Simulation summary

| Compound | Symmetry | System | Theory | Remark | Energy relative to the C2 order with 100% unlike pairs [meV/atom] |
|---|---|---|---|---|---|
| Hf2ScLaO7 | No. 71 | C2 ordering, 67% unlike pairs | revPBE | doubtful: it includes the strain energy of another functional's geometry | -3.752 |
| ZrGe2SiO8 | No. 1 | - | DFT (PBEsol) | - | -2.621 |
| Cs2BiSbO4 | C2 | C2 order with 33% unlike pairs | PBE+D3(BJ) | doubtful: it includes the strain energy of another functional's geometry | 0.726 |
| SeS | No. 1 | P1 ordering, 67% unlike pairs | PBEsol+D3 | - | -23.54 |